DFT results

[ωB97X-D3(BJ)] gaseous Si(O)HBr⁺, doublet, cation of: bromohydridooxosilicon (remark: the ion is at best metastable): q_Hirshfeld(Si) = 0.75 e, q_Hirshfeld(O) = -0.04 e, q_Hirshfeld(H) = 0.06 e, q_Hirshfeld(Br) = 0.24 e, Hirshfeld ρs(Si) = 0.05, Hirshfeld ρs(O) = 0.89
[r2SCAN] amorphous oxide with a metal composition of In:Ga:Zn = 1:1:2, O atom (bonded to 2 In and 2 Zn; 3.08 Å from the defect) at an O vacancy holding one H (charge +1; as H on metal; the missing O was bonded to 1 In and 2 Zn; nearest metals Zn at 1.8 Å, Zn at 1.9 Å, In at 2.8 Å, Zn at 2.8 Å and Zn at 3.3 Å) (remark: such values missed their lab check; a learned potential made the glass; the sign means little, as η is near 1): ¹⁷O QCC (C_Q) = 2.14 MHz, electric-field-gradient (EFG) asymmetry η = 0.99